Q: What does HSE06 hybrid DFT give for Au substituting for Mo in free-standing monolayer 2H-MoTe2 (remark: such sites, shapes and spins missed their lab check)?
A: The nearest-neighbor distance of the Au atom (to Te) in the +2 charge state is 2.67 Å, the Bader net charge on gold in charge state +2 is -0.43 e, the nearest-neighbor distance of the Au atom (to Te) in the +1 charge state is 2.66 Å, the Bader net charge on gold in charge state +1 is -0.41 e, the nearest-neighbor distance of the Au atom (to Te) in the 0 charge state is 2.65 Å and the Bader net charge on gold in charge state 0 is -0.41 e.